PBE run on PbZrO₂Se (P4/mmm, tetragonal), at p = 5 GPa finished: electron effective mass m* = 0.13 m_0
optB88-vdW run on Sb₂S₃, sheet finished: electron effective mass m* = 0.21 m_0
GFN1-xTB (tight binding) run on ordered MoS₁.₂₅Se₀.₇₅ (P3m1, trigonal), biaxially strained by -1.2% in the (0001) plane (remark: doubtful: it relaxed to a cell whose proportions differ from the given one's by over 8%) finished: electron effective mass m* = 1.01 m_0
r2SCAN+rVV10 run on ordered In₀.₅Ga₀.₅S (P6₃mc, hexagonal) finished: electron effective mass m* = 0.20 m_0
r2SCAN run on ordered Ge₀.₁₂₅Si₀.₈₇₅C (P3m1, trigonal) (remark: doubtful: the result may have an error that comes from the set-up or the analysis) finished: electron effective mass m* = 0.36 m_0
PBE run on LiPF₆ (R3̄, rhombohedral), biaxially strained by +1% in the (0001) plane finished: electron effective mass m* = 0.84 m_0
WC run on MgO (Fm3̄m, cubic), uniaxial strain ε = +2% along [111] finished: electron effective mass m* = 0.34 m_0
r2SCAN+rVV10 run on Sn₃S₅Se (P3m1, trigonal) finished: electron effective mass m* = 0.42 m_0
PBEsol run on Mg₂LaTaO₆ (R3̄, rhombohedral), +2% (0001) biaxial strain, out-of-plane dimension fixed finished: electron effective mass m* = 0.82 m_0
PBEsol run on Ca2ZnO3 (P-6m2) finished: electron effective mass m* = 0.34 m_0
WC run on ordered Ga₀.₈Al₀.₂As (I4̄, tetragonal) finished: electron effective mass m* = 0.04 m_0
LDA run on Al3PAs2 (Imm2) (remark: doubtful) finished: electron effective mass m* = 0.31 m_0
LAK run on alpha-SnSe (Pnma), +0.5% uniaxial strain along [100] (remark: doubtful: the k-points may have missed a band edge, or a crossing of bands) finished: electron effective mass m* = 0.22 m_0
r2SCAN+rVV10 run on BaGeF₄ (P4/nmm, tetragonal) finished: electron effective mass m* = 0.68 m_0
PBEsol run on AlF₃ (Pm3̄m, cubic), biaxially strained by -2% in the (001) plane finished: electron effective mass m* = 0.55 m_0
LDA run on Ta2O5 (Pbam), -1.2% biaxial strain in the (010) plane finished: electron effective mass m* = 0.66 m_0
PBE run on baddeleyite-type NbNO (P2₁/c, monoclinic), biaxially strained by +1.5% in the (001) plane finished: electron effective mass m* = 1.11 m_0
rev-vdW-DF2 run on W₂Mo₂STe₇ (Pm, monoclinic) (remark: doubtful) finished: electron effective mass m* = 0.57 m_0
PBEsol+D3 run on SrBiO₂I (Cmcm, orthorhombic), uniaxial strain ε = -0.5% along [100] finished: electron effective mass m* = 0.52 m_0
PBE run on cubic LaAlO₃ (Pm3̄m, cubic), +1% (001) biaxial strain, out-of-plane dimension fixed finished: electron effective mass m* = 0.56 m_0
PBEsol run on BiCuSeO (P4/nmm, tetragonal), biaxially strained by -1% in the (110) plane (remark: doubtful: the gap is so narrow that the bands may be inverted) finished: electron effective mass m* = 0.15 m_0
LDA run on ordered GaSe₀.₂₅S₀.₇₅ (P3m1, trigonal), +1.5% (0001) biaxial strain, out-of-plane dimension fixed finished: electron effective mass m* = 0.14 m_0
PBEsol run on Sr₃ZrTi₂O₉ (P3̄m1, trigonal), biaxially strained by +1.5% in the (112̄0) plane finished: electron effective mass m* = 0.57 m_0
PW91 run on ordered Hf₀.₇₅Zr₀.₂₅O₂ (P4̄2m, tetragonal) finished: electron effective mass m* = 0.89 m_0
LDA run on CdSSe4 (Pmn21), -0.8% uniaxial strain along [100] finished: electron effective mass m* = 0.29 m_0
PBEsol run on MgCdSn2O6 (R3), -1% biaxial strain in the (0001) plane finished: electron effective mass m* = 0.23 m_0
LDA run on ordered Mg₀.₅Cd₀.₅S (R3̄m, rhombohedral), biaxially strained by -1.5% in the (0001) plane finished: electron effective mass m* = 0.27 m_0
r2SCAN run on ordered SnS₀.₂₅Se₁.₇₅ (C2, monoclinic) finished: electron effective mass m* = 0.28 m_0
PBEsol run on LaNbO4 (P-4m2), at 12 GPa (remark: doubtful) finished: electron effective mass m* = 0.77 m_0
rev-vdW-DF2 run on ScTaO₄ (P4̄m2, tetragonal), constrained to the AlTaO₄ lattice (remark: doubtful) finished: electron effective mass m* = 0.69 m_0
PBEsol run on Ta₃SbO₁₀ (P4mm, tetragonal) finished: electron effective mass m* = 0.90 m_0
GFN1-xTB (tight binding) run on AgCu₅I₆ (Pm, monoclinic), uniaxially strained by +1.5% along [010], zero transverse strain finished: electron effective mass m* = 0.20 m_0